The reaction Si-N + HCl → Si-Cl + H-N of one molecule with one Si-N bond in amorphous-phase Si2N2O (at one 1.76 Å bond picked as typical, with the attacked Si bonded to 1 O and 3 N, and the leaving N to 3 Si at angles of 134° and 139° to the bond) was studied in transition-state theory on r2SCAN+rVV10 (remark: not checked against measurements; a learned potential made the glass; no tunnelling or back reaction), where its common logarithm of the preexponential factor A in s⁻¹ (T = 25 °C, zero-point contribution included) equals 14.0, its log₁₀ of the elementary-step rate constant in s⁻¹ once the molecule has reached the bond, at 400 °C equals 9.1, its reaction rate per bond at 400 °C in equilibrium with a gas reservoir at 1 bar (log10 of the value in s⁻¹) equals -16.8, its common logarithm of the preexponential factor A in s⁻¹ (T = 400 °C, zero-point contribution included) equals 13.6, its log₁₀ of the elementary-step rate constant in s⁻¹ once the molecule has reached the bond, at 900 °C equals 11.0 and its reaction rate per bond at 900 °C in equilibrium with a gas reservoir at 1 bar (log10 of the value in s⁻¹) equals -7.4. The reaction Ge-O + CH3OH → Ge-OCH3 + H-O of one molecule with one Ge-O bond in amorphous-phase GeO2 (at one 1.77 Å bond picked for a low product, with the attacked Ge bonded to 4 O, and the leaving O to 2 Ge at an angle of 111° to the bond) was studied in transition-state theory on r2SCAN+rVV10 (remark: not checked against measurements; a learned potential made the glass; other bonds change too; the attacked bond doesn't fully break; no tunnelling or back reaction), where its common logarithm of the preexponential factor A in s⁻¹ (T = 25 °C, zero-point contribution included) equals 14.8, its log₁₀ of the elementary-step rate constant in s⁻¹ once the molecule has reached the bond, at 400 °C equals 6.7, its reaction rate per bond at 400 °C in equilibrium with a gas reservoir at 1 bar (log10 of the value in s⁻¹) equals 5.5, its common logarithm of the preexponential factor A in s⁻¹ (T = 400 °C, zero-point contribution included) equals 13.6, its log₁₀ of the elementary-step rate constant in s⁻¹ once the molecule has reached the bond, at 900 °C equals 9.3 and its reaction rate per bond at 900 °C in equilibrium with a gas reservoir at 1 bar (log10 of the value in s⁻¹) equals 5.2.